First-principles data

When the Rh adatom on Si-precovered Rh(111) (15.9 Si/nm²) (supercell area of 1.01 nm²) is calculated with rev-vdW-DF2, the shortest bond from adsorbate Rh to surface Si is 2.25 Å.
When Rh(cyclo[CCHCHCHCH])(C2H4)2 adsorbed on Si-terminated MnP-type RhSi(011) (axes b < a < c) is calculated with rev-vdW-DF2, the shortest bond from adsorbate Rh to surface Si is 2.35 Å, the shortest bond from adsorbate Rh to surface Rh is 2.79 Å, the shortest bond from adsorbate C to surface Rh is 2.27 Å, the shortest bond from adsorbate C to surface Si is 2.04 Å, the longest Rh-C bond length within the adsorbate is 2.27 Å and the longest C-C bond length within the adsorbate is 1.50 Å.